First-principles data

1. AlN2Ti in I41/amd, diffusion of interstitial tungsten, ordered alloy: r2SCAN meta-GGA (remark: not checked against measurements) migration barrier (along [100]) 1.99 eV, solution energy at the highest saddle (against bulk W) 12.83 eV, energy of the true interstitial above the lowest form, where it takes a host atom's site 1.58 eV, migration barrier as a true interstitial, never resting on a host atom's site 1.46 eV
2. diffusion of the Cu vacancy along the metastable form of the Σ5 (310)[001] symmetric tilt grain boundary in θ-CuAl2: DFT (PBEsol) (remark: not checked against measurements; metastable, as the host can rebuild around the defect) migration barrier (along [001]) 0.41 eV, migration barrier (along [1-30]) 1.49 eV, migration barrier in the easiest direction minus the bulk's -0.37 eV, migration barrier in the easiest direction minus the bulk's, plus the segregation energy -0.73 eV